Calculated properties

Crystal	Space group	Case	Theory	Remark	Mean inverse phonon lifetime at 2 THz from the defect mass difference alone [ns⁻¹]	Mean inverse phonon lifetime at 3 THz from the defect mass difference alone [ns⁻¹]	Mean inverse phonon lifetime at 4 THz from the defect mass difference alone [ns⁻¹]	Mean inverse phonon lifetime at 6 THz from the defect mass difference alone [ns⁻¹]	Mean inverse phonon lifetime at 8 THz from the defect mass difference alone [ns⁻¹]	Mean inverse phonon lifetime at 12 THz from the defect mass difference alone [ns⁻¹]
4H-SiC	P63mc	Er on Si's site, 4H polytype, quasi-cubic (k) Si site, charge -1, no free-carrier scattering, 1e20 defects/cm³	r²SCAN + T-matrix and Boltzmann transport	this method missed its lab check on dopants that give free carriers	2.6	27	360	160	64	66